Simulation summary

antiperovskite Sc$_3$InN in #221, uniaxial strain ε = -3% along [111] by LDA → lowest zone-centre optic mode frequency (negative when imaginary) 153.6 cm-1
Sc$_5$FeSe$_6$ in #162, at the lattice parameters of Sc$_5$FeTe$_6$ by GGA-PBEsol → lowest zone-centre optic mode frequency (negative when imaginary) -81.42 cm-1
Mo$_2$WSe$_6$ in #8 by rVV10 → lowest zone-centre optic mode frequency (negative when imaginary) 106.4 cm-1
MgHgZn$_2$Se$_4$ in #115, -3% biaxial strain parallel to (001) by r²SCAN → lowest zone-centre optic mode frequency (negative when imaginary) 21.92 cm-1